r²SCAN on r²SCAN+rVV10 geometries gives a surface W atom (bonded to 10 W, and to 2 C and Ru of the adsorbate; 0.1 Å above the adsorbate-free surface's top heavy atom) beside intact adsorbed Ru(EtCp)2 on bare W(110) slab (coverage 0.88 per nm²) (remark: partly dissociated, with a bond stretched by over 18%) a Bader charge of W (ground state) of 0.42 e and a Bader charge of W (with the core hole, counting its charge) of -0.17 e.